{"compound": "Nb2VN3", "space_group": "C2/m, #12", "system": "+3% biaxial strain in the (001) plane", "method": "LAK", "DOS within ~0.4 eV of E_F [states/eV per atom]": 0.257}
{"compound": "Mo3ReS8", "space_group": "P-6m2", "system": "+3% biaxial strain in the (0001) plane, other dimensions held", "method": "PBE+D3(BJ)", "remark": "doubtful", "DOS within ~0.4 eV of E_F [states/eV per atom]": 0.264, "spin polarisation of the electronic states near the Fermi level [%]": 17.52}
{"compound": "MnAu", "space_group": "Pm-3m, #221", "system": "on the lattice of MnHg", "method": "PW91", "DOS within ~0.4 eV of E_F [states/eV per atom]": 0.563, "largest single-site spin moment (m_max) [μ_B]": 4.337, "lab value": "unstrained MnAu (distorted CsCl type, P4/mmm): ordered moment = 3.5 μB (for Mn)"}
{"compound": "TiW2NbS8", "space_group": "P3m1, #156", "system": "+2% biaxial strain in the (0001) plane, other dimensions held", "method": "PBE+D3(BJ)", "DOS within ~0.4 eV of E_F [states/eV per atom]": 0.313, "strain-induced change in total energy [meV atom⁻¹]": 10.87, "average in-plane stress (σ_xx + σ_yy)/2 (tensile > 0) [GPa]": 4.928}